Computed values

Formula & Case & Method & Remark & Result \\
\hline
bare TiN(100) surface & bis(ethylcyclopentadienyl)ruthenium adsorbed on a full inhibitor layer of (dimethylamino)dimethyl(octyl)silane (bound by SiMe2(nOct)(NMe2) → SiC12H28N* + ½ H2; 1.1 per nm²), 1.78 nm² periodic slab model & transition-state theory on optB88-vdW//r2SCAN+rVV10 & not checked against measurements; its electronic state is in doubt; with estimated vibrations & Arrhenius parameter E$_{a}$ of molecular desorption at 250 °C 0.70 eV; common logarithm of k$_{des}$ in s⁻¹ for the molecularly adsorbed species leaving intact at 150 °C 9.8; common logarithm of k$_{des}$ in s⁻¹ for the molecularly adsorbed species leaving intact at 250 °C 11.5; common logarithm of k$_{des}$ in s⁻¹ for the molecularly adsorbed species leaving intact at 350 °C 12.5 \\
amorphous HfO2 with 6.7 OH per nm² & reaction Hf(NMe2)4 → HfC8H24N4(H)* (in which the surface's O-H bond parts, with what it took from the surface in brackets; Hf(NMe2)4 = tetrakis(dimethylamido)hafnium) at a full inhibitor layer of phenylphosphonic acid (bound by PhPO3H2 + OH* → PC6H5O3* + H* + H2O; 3.3 per nm²), less one molecule per cell,, 1.19 nm² cell, gas at 10 Pa & transition-state theory on rev-vdW-DF2//r2SCAN+rVV10 & not checked against measurements; from a constrained structure, not a true saddle; one patch of a glass that a learned potential made; the top may be a constrained point on the way into the layer; with estimated vibrations & log k (base 10, k in s⁻¹) for the surface reaction from the adsorbed state at 250 °C 1.2 \\
clean tungsten (110) surface & H2O adsorbed on a full inhibitor layer of (dimethylamino)dimethyl(octyl)silane (bound by SiMe2(nOct)(NMe2) → SiC11H26N* + CH3*; 1.3 per nm²), 1.48 nm² periodic slab model & RPBE//r2SCAN+rVV10 & r2SCAN+rVV10 missed its lab check on layers' densities and losses & molecular adsorption energy (negative if bound) 0.39 eV \\
methylated amorphous SiO$_{2}$ with 2.8 × 10¹⁴ Si-CH$_{3}$/cm² and 1.4 × 10¹⁴ OH/cm² (SiOCH model) & reaction O-H* + CCTBA → O-Co2(CO)6(C6H10·H)* (CCTBA = dicobalt hexacarbonyl tert-butylacetylene), 1.45 nm² periodic slab model & r2SCAN+rVV10 & one patch of a glass that a learned potential made; the slab may have a lower form & bond distance of the new H-C bond in the final state 1.09 Å; bond distance of the new Co-O bond in the final state 1.95 Å \\